Calculated properties

| Crystal | Space group | Theory | Static εr | experimental value |
|---|---|---|---|---|
| BaTm2CuO5 | Pnma | PBE+D3 | 20.1 | static permittivity 12.8 (ceramic, at 9.77 GHz) |